| Crystal | Space group | System | Functional | Remark | Result |
|---|---|---|---|---|---|
| Nb5Cr3Se20 | Pm | - | r2SCAN+rVV10 | - | states at the Fermi level 0.20 per eV per atom |
| Sr2ScGaO5 | Ima2 | - | r2SCAN | - | nearest neighbours (Ga–O) 1.82 Å; nearest neighbours (Sc–O) 2.06 Å; nearest neighbours (Sr–O) 2.50 Å |
| Ni2AgZn9 | P4/mmm | - | r2SCAN | - | colour CIELAB (L*) 82; colour CIELAB (a*) 4; colour CIELAB (b*) -3; colour CIELAB (C*) 5 |
| Ca2NbVO6 | P-1 | - | r2SCAN+U shifted to the HSE06 gap | - | refractive index at long wavelengths 2.20; electronic permittivity 4.83; refractive index at 589 nm 2.30; birefringence at long wavelengths 0.036; birefringence at 589 nm 0.052; onset of direct absorption at 1 per μm 2.99 eV |
| Al5Zn2 | C2/c | - | r2SCAN | - | mean Bader basin volume (Zn) 17.3 Å³; mean Bader basin volume (Al) 15.4 Å³ |
| C16H24Cl2N2O4 | P-1 | - | r2SCAN+rVV10 | - | field gradient Vzz (N) -2.35 ×10²¹ V/m²; field gradient's asymmetry (N) 0.95; quadrupole coupling size (N) 1.16 MHz; highest NQR line (N) 1.15 MHz; field gradient Vzz (Cl) 33.9 ×10²¹ V/m²; field gradient's asymmetry (Cl) 0.10 |
| SnZrMg14 | Amm2 | - | r2SCAN | - | interband ε2 (0.5 eV) 157; interband ε2 (0.75 eV) 88; interband ε2 (1 eV) 58; interband ε2 (1.25 eV) 45; interband ε2 (1.5 eV) 33; interband ε2 (2 eV) 19 |
| Pt2Ca5 | C2/c | - | r2SCAN | - | states at the Fermi level per eV per atom of its element (Ca 3d) 0.40; states at the Fermi level per eV per atom of its element (Pt 5d) 0.088 |
| TiPd4Au2 | C2/m | - | r2SCAN | - | resistivity times mean free path along worst axis 16.7 ×10⁻¹⁶ Ω m² |
| Bi9Si6O26 | P1 | - | r2SCAN | - | net spin moment (with spin-orbit coupling) 1.00 μB per formula unit |
| Pd4EuLaP4 | P4/mmm | - | r2SCAN | - | states at the Fermi level 0.45 per eV per atom |
| ordered Ta0.2Nb0.8Rh | P4/mmm | - | r2SCAN | metallic, and in good metals electrons carry most of the heat | bulk over shear modulus 2.91; longitudinal sound speed 5.56 km/s; transverse sound speed 2.70 km/s; mean sound speed 3.03 km/s; Debye temperature 361 K; minimum lattice thermal conductivity 0.98 W/(m K) |
| GaCu2SbS4 | Pmn21 | 121Sb Mössbauer spectrum | r2SCAN | - | isomer shift against InSb (Sb) -8.17 mm/s; quadrupole coupling (Sb) -2.37 mm/s; field gradient Vzz (Sb) 5.40 ×10²¹ V/m²; field gradient's asymmetry (Sb) 0.42 |
| Ga3FeMg2 | Cmcm | - | r2SCAN | - | field gradient Vzz (Mg) -0.42 ×10²¹ V/m²; field gradient's asymmetry (Mg) 0.80; quadrupole coupling size (Mg) 2.01 MHz; highest NQR line (Mg) 0.551 MHz; field gradient Vzz (Fe) -1.26 ×10²¹ V/m²; field gradient's asymmetry (Fe) 0.21 |
| PtNi7Fe4 | P-1 | - | r2SCAN | - | magnetic moment 1.45 μB/atom |
| Zn3Pd2Ca4 | C2/m | - | r2SCAN | - | permittivity at 633 nm (ε1) -11; permittivity at 633 nm (ε2) 9.1 |
| MgSc3C | Pm-3m | - | r2SCAN | - | states at the Fermi level per eV per atom of its element (Sc 3d) 0.58; states at the Fermi level per eV per atom of its element (C 2p) 0.032 |
| Pt6PdTi | P4/mmm | - | r2SCAN | - | field gradient Vzz (Ti) -0.96 ×10²¹ V/m²; field gradient's asymmetry (Ti) 0.00; quadrupole coupling size (Ti) 5.76 MHz; highest NQR line (Ti) 1.23 MHz; field gradient Vzz (Pd) -2.97 ×10²¹ V/m²; field gradient's asymmetry (Pd) 0.00 |
| ZnPbRb2F6 | Fm-3m | - | r2SCAN | - | distance to the next valence band 1.36 eV |
| Y3Si | Pnma | - | r2SCAN | - | elastic constant (C44) 32.6 GPa; elastic constant (C55) 42.8 GPa; elastic constant (C66) 50.3 GPa |
| AlAu3Ba3 | C2/m | - | r2SCAN | - | volume 31.4 Å³/atom |
| PbAc2At2 | R-3m | - | r2SCAN+rVV10 | - | formation energy -1.22 eV/atom |
| RbGe3TaO9 | P-6c2 | - | r2SCAN | - | quadrupole coupling size (Ge) 24.4 MHz; highest NQR line (Ge) 4.02 MHz; field gradient Vzz (Ta) -6.18 ×10²¹ V/m²; field gradient's asymmetry (Ta) 0.00; quadrupole coupling size (Ta) 473 MHz; highest NQR line (Ta) 101 MHz |
| ThCoSiC | P4/nmm | - | r2SCAN | - | permittivity at 633 nm (ε1) 4.5; permittivity at 633 nm (ε2) 13 |